1. unsupported 6-cation-layer slab model of the brookite TiO2 (010) surface, indexed on a 9.2 × 5.4 × 5.1 Å cell, with 2 H2O taken up on each face per 47 Å² cell: one-shot HSE06 on r²SCAN+rVV10 orbitals and geometries (remark: not checked against measurements; these methods wrongly put other TiO2 phases below rutile) energy relative to the bulk rutile (P42/mnm) phase and free H2O at 0 K 8.0 meV per cation, energy of the crystal that it was cut from relative to the bulk rutile (P42/mnm) phase -42.7 meV per cation